Computed values

- orthorhombic RbNaZn2Se3 in P212121, orthorhombic, without spin polarization: r2SCAN meta-GGA calculated minimum direct energy gap 2.54 eV